Compound, Symmetry, Case, Theory, Calculated band gap [eV], experiment
zircon-type yttrium arsenate, -, structure from r2SCAN relaxation, DFT-HSE06, 6.11, -
CsCuS6, P-1, -, vdW-DF2, 0.79, band gap 2.2 eV